Simulation summary

Cs4PtS [P4/mmm] | DFT-r2SCAN | hole effective mass mh* in the (001) plane: 7.6 m₀ | hole effective mass along [001]: 21 m₀
C₈H₁₃N₃O₅ [P2₁, #4] | r²SCAN+rVV10 | effective hole mass parallel to b: 6.6 m₀ | effective mass of holes at 5° to the bc-plane normal: 31 m₀
Li4Ni3Fe(PO4)4 [Pm] | r²SCAN+U | hole effective mass along [100]: 31 m₀
PdNa₂H₂F₈ [C2/m, #12] | DFT-r2SCAN | effective hole mass parallel to b: 18 m₀ | effective hole mass along a direction tilted 22° from the normal to the a–b plane: 37 m₀
ilmenite nickel titanium trioxide [R-3, #148] | r²SCAN+U | hole effective mass mh* in the (001) plane: 7.2 m₀ | hole effective mass along [001]: 32 m₀
CdBeSe2 [I-42d] | DFT-r2SCAN | hole effective mass mh* in the (001) plane: 0.75 m₀ | hole effective mass along [001]: 0.64 m₀
Tl₂Li₂Se₃S [C2, #5] | r²SCAN+rVV10 | hole eff. mass (17° from a): 0.36 m₀ | effective hole mass parallel to b: 0.97 m₀ | effective hole mass along a direction tilted 17° from the normal to the a–b plane: 3.2 m₀
BiMgMnO₆ (bismuth magnesium manganese oxide) [P-1, #2] | DFT-r2SCAN | hole effective mass mh* at 13° from [001]: 1.0 m₀ | hole eff. mass (2° from a): 2.7 m₀ | hole effective mass at 2° from the normal to the ac plane: 11 m₀